DFT results

r2SCAN+U predicts that CoFe₃V₂O₁₀ [No. 14] has a computed band gap of 1.33 eV. r²SCAN gives ZrVZn [No. 74] an energy of formation of -0.16 eV per atom. r²SCAN predicts that V₃W₅Cu₂ [No. 129] has an energy of formation of -0.05 eV per atom. r²SCAN predicts that the (011̄3) surface plane of CuRhS₂ [No. 156] has a surface energy of 0.65 J/m². r²SCAN gives Y₂MoO₅ [No. 12] a volume of 13.2 Å³ per atom. r²SCAN gives SrMn2Ge [I4/mmm] a net moment of 0.50 μB per atom. r²SCAN gives Ti₅SiSb₂H₂ [No. 140] a volume of 14.1 Å³ per atom. r2SCAN+U predicts that Sr2Fe2O5 [Pbcm] has a net moment per magnetic atom with spins free to turn of 0.00 μB. r2SCAN+rVV10 gives SnSe [R-3m] a net moment of 0.00 μB per atom. r²SCAN predicts that Ca₂ZrO₃ [No. 1] has a net moment of 0.00 μB per atom. r2SCAN+U predicts that Sr₂LuMn₂FeO₉ [No. 62] (remark: the magnetic order is undecided) has a net moment of 0.73 μB per atom. r²SCAN gives YBO₃ [No. 4] an energy of formation of -3.27 eV per atom. GGA-PBEsol predicts that Ti₃VMn₂C [No. 227] has a computed band gap of 0.00 eV. HSE gives MgRu2O6 [P-31m] (remark: the magnetic order is undecided) a largest atomic moment of 1.59 μB and a magnetisation of 0.00 T. r2SCAN+U gives Ca2FeAl2Si3O12(OH) [P21/m] a net moment of 0.00 μB per atom. r²SCAN predicts that Li₂NiSi₂ [No. 164] has an energy of formation of -0.33 eV per atom. r²SCAN predicts that Hf₄NiB [No. 7] has a net moment of 0.00 μB per atom. r²SCAN predicts that Al₃O₅ [No. 71] has an energy of formation of -2.85 eV per atom. r2SCAN+rVV10 predicts that Cs4Er2InGaBr12 [P-1] has a volume of 37.7 Å³ per atom. r2SCAN+rVV10 gives Bi₂SiS₅ [No. 15] an energy of formation of -0.52 eV per atom. r²SCAN gives Lu₈Zr₂V₂Mo₃Fe₁₅ [No. 166] a density of 9.55 g/cm³, a cohesive energy of 4.79 eV/atom and a states at Fermi level of 0.503 per eV per atom. r²SCAN predicts that Zr₂Ta₂CuC₃ [No. 194] has a computed band gap of 0.00 eV. r2SCAN+rVV10 predicts that MoCoPd₃P₅ [No. 1] has a density of 6.98 g/cm³, an energy above competing phases of 158 meV/atom, a cohesive energy of 4.61 eV/atom and a states at Fermi level of 0.32 per eV per atom. r²SCAN predicts that LiScO2 [R-3m] has a volume of 10.1 Å³ per atom.